Computed values

Stillinger-Weber (force field) gives CdHgZn2Te4 (space group Cm) a lowest optical phonon frequency at Γ (imaginary shown as negative) of 47.04 cm⁻¹.
MS-PBEl gives Fe2Co9Pd (space group P3m1) (+2% uniaxial strain along [0001]) a magnetic moment per atom of 1.74 μB per atom.
optB88-vdW predicts that Hf3Ta3Si4 (space group Amm2) (+2% uniaxial strain along [100]) has a N(E) within ~0.2 eV of E_F of 0.315 states/eV per atom.
r2SCAN meta-GGA gives ZrTi3Ge2 (space group Fmm2) (+1.6% uniaxial strain along [100]) a longest Ge–X distance (X = first-shell neighbor) of 2.764 Å and a ⟨ε_⊥⟩ of -0.396 %.
DFT-LDA predicts that YZnSn2 (space group P4/nmm) (+3.6% uniaxial strain along [100]) has a calculated energy gap of 0.00 eV.
PBEsol+D3(BJ) gives XeF4 (space group I4/m) (at 8 GPa) (remark: without LO-TO splitting) a highest Γ-point phonon frequency of 536 cm⁻¹.
MACE-MPA-0 (machine-learned potential) gives Ba3PbO4 (space group Cmmm) a K_0 of 71 GPa.
OFR2 predicts that HfRhPdZn (space group I-4m2) has a formation energy from the elements of -0.76 eV/atom.